DFT results

formula, symmetry, functional, result
BaSr2ThSe7, Imm2, r²SCAN+rVV10, quadrupole coupling size (Sr) 14.0 MHz; highest NQR line (Sr) 2.28 MHz; field gradient Vzz (Th) -13.1 ×10²¹ V/m²; field gradient's asymmetry (Th) 0.57; quadrupole coupling size (Th) 982 MHz; highest NQR line (Th) 279 MHz
NiRhIr6, "P4/mmm, tetragonal", r²SCAN, "sizes of spin moments (with spin-orbit coupling, Ni) 0.76 μB"
Fr3RbTe2, "P-4m2, tetragonal", r²SCAN+rVV10 shifted to the HSE06 gap, computed onset above band gap 0.58 eV; onset of direct absorption at 10 per μm 3.31 eV; direct absorption at 589 nm 0.00 per μm; efficiency of an ideal solar cell 0.5 μm thick by direct absorption 6.9 %
MoMnAlC, "P-3m1, trigonal", r²SCAN, computed band gap 0.00 eV